## reaction Rh(CH2CHCHCH2)(Cp)* + O* → Rh(CH2CHCHCH2)* + cyclo[CH(O)CHCHCHCH]* on Rh(100)
RPBE//rev-vdW-DF2 results
remark: an adsorbate's ring lies on the surface, and has nearly left its metal; only an estimate, as no saddle converged
activation barrier from the separately adsorbed reactants: 1.04 eV

## reaction Ru(EtCp)(dmpd)* + O* → Ru(cyclo[C(CH2CH3)CCHCHCH])(dmpd)* + OH* on Ru(10-15) precovered with 5.9 O per nm², 1.69 nm² cell, dmpd: 2,4-dimethylpentadienyl
r²SCAN+rVV10//rev-vdW-DF2 results
remark: the same calculation in rev-vdW-DF2 missed its lab check on clean surfaces' barriers; the layer rearranges into a higher form than its reference, and a lower one may exist; the barrier may be far too high, as the path may not begin at the reactant's lowest pose; the search may have missed a lower arrangement of the layer
activation barrier from the separately adsorbed reactants: 1.66 eV

## surface reaction MoO₂I₂(ads) + Si(ads) → MoO₂I(ads) + SiI(ads) on Mo(321) bearing 5.4 preadsorbed Si per nm², lateral cell area: 1.11 nm²
RPBE//rev-vdW-DF2 results
remark: it may split as it lands
activation barrier from the separately adsorbed reactants: 0.62 eV

## reaction Ir(C2H4)2(acac)* + H* → Ir(C2H4)2* + Hacac* on Ir(211) precovered with 5.5 H per nm², 1.82 nm² cell, Hacac: acetylacetone (enol), acac: acetylacetonate
optB88-vdW//rev-vdW-DF2 results
remark: the same calculation in rev-vdW-DF2 missed its lab check on clean surfaces' barriers; the barrier may be too low, as DFT didn't follow the whole path; DFT didn't follow the whole path
activation barrier from the separately adsorbed reactants: 0.83 eV